First-principles data

crystal & symmetry & system & functional & result \\
\hline
ZrTiPd & P4/nmm & +0.8% biaxial strain in the (001) plane & HSE06 & lowest optical phonon frequency at Γ (imaginary shown as negative) 81.07 1/cm \\
Ti-Sn compound Ti$_3$Sn & Pm$\bar{3}$m & under uniaxial strain of -0.5% in the [111] direction & r2SCAN & lowest optical phonon frequency at Γ (imaginary shown as negative) 161.4 1/cm \\
Ba$_2$LuPO$_6$ & Fm$\bar{3}$m & - & r2SCAN & lowest optical phonon frequency at Γ (imaginary shown as negative) 139.8 1/cm; ⟨ε$_∞$⟩ 4.162; long-wavelength refractive index n$_∞$ averaged over polarisation directions 2.040; double refraction (n$_e$ − n$_o$) 0.000 \\
Ag$_2$HgSnS$_3$Se & Cm & under uniaxial strain of +2% in the [010] direction & BEEF-vdW & lowest optical phonon frequency at Γ (imaginary shown as negative) 18.37 1/cm \\
InAlAsSb & Pmm2 & - & HSE06 & lowest optical phonon frequency at Γ (imaginary shown as negative) 38.89 1/cm \\
lanthanum silver gold silicide (La$_2$Ag$_3$AuSi$_4$) & C222 & 1.5 GPa & PET-MAD-S 1.6 (machine-learned potential) & lowest optical phonon frequency at Γ (imaginary shown as negative) 70.24 1/cm \\
calcium hafnium tin oxide (Ca$_2$HfSnO$_6$) & C2/m & - & MACE-MPA-0 (machine-learned potential) & lowest optical phonon frequency at Γ (imaginary shown as negative) 53.68 1/cm \\
CsRbLi4AsP & Pmm2 & - & PBEsol & lowest optical phonon frequency at Γ (imaginary shown as negative) 39.25 1/cm \\